Calculated properties

- InGaZnO4 (amorphous, low density, 4.75 g/cm³), In atom (neighbours O at 2.02, 2.11, 2.16 and 2.30 Å; H at 2.37 Å; nearest metal Zn at 2.80 Å; 2.32 Å from the defect) at an O vacancy holding one H (charge 0; as H on metal; the missing O was bonded to 3 In; nearest metals In at 2.2 Å, In at 2.3 Å, In at 2.4 Å, Zn at 3.2 Å and In at 3.7 Å): HSE06 on r2SCAN geometries (remark: not checked against measurements; a learned potential made the glass; it may ionize in a larger cell; this method's Ga and In couplings were 30 to 70% too small in two measured radicals; the isotropic part lacks core polarization; this form is never the stable one in HSE06) isotropic hyperfine constant A_iso of ¹¹⁵In 560 MHz, ¹¹⁵In hyperfine interaction along the principal axis of weakest coupling 511 MHz, middle eigenvalue of the In-115 hyperfine matrix (ordered by magnitude) 520 MHz, principal value of A(¹¹⁵In) with the largest magnitude 649 MHz
- amorphous InGaZnO_x (In/Ga/Zn molar ratio 1/1/2), In atom (neighbours O at 2.07, 2.11, 2.14, 2.15 and 2.35 Å; nearest metal Zn at 3.04 Å; 4.22 Å from the defect) at an O vacancy holding one H (charge 0; as H on metal; the missing O was bonded to 1 In, 1 Ga and 1 Zn; nearest metals In at 2.0 Å, Zn at 2.2 Å, Ga at 2.4 Å, Zn at 3.1 Å and Zn at 3.2 Å): HSE06 on r2SCAN geometries (remark: not checked against measurements; a learned potential made the glass; it may ionize in a larger cell; this method's Ga and In couplings were 30 to 70% too small in two measured radicals; the isotropic part lacks core polarization; this form is never the stable one in HSE06) isotropic hyperfine constant A_iso of ¹¹⁵In 124 MHz, ¹¹⁵In hyperfine interaction along the principal axis of weakest coupling 119 MHz, middle eigenvalue of the In-115 hyperfine matrix (ordered by magnitude) 120 MHz, principal value of A(¹¹⁵In) with the largest magnitude 134 MHz
- amorphous InGaZnO_x (In/Ga/Zn molar ratio 2/3/1), In atom (neighbours O at 2.04, 2.07, 2.10 and 2.41 Å; nearest metal Zn at 2.93 Å; 1.41 Å from the defect) at an O vacancy (charge +1; the missing O was bonded to 1 In and 2 Ga; nearest metals In at 1.4 Å, Ga at 2.0 Å, Ga at 2.4 Å, In at 3.3 Å and Zn at 3.5 Å): LAK on r2SCAN geometries (remark: not checked against measurements; a learned potential made the glass; the isotropic part lacks core polarization; this form is never the stable one in HSE06) isotropic hyperfine constant A_iso of ¹¹⁵In 1184 MHz, ¹¹⁵In hyperfine interaction along the principal axis of weakest coupling 1121 MHz, middle eigenvalue of the In-115 hyperfine matrix (ordered by magnitude) 1123 MHz, principal value of A(¹¹⁵In) with the largest magnitude 1308 MHz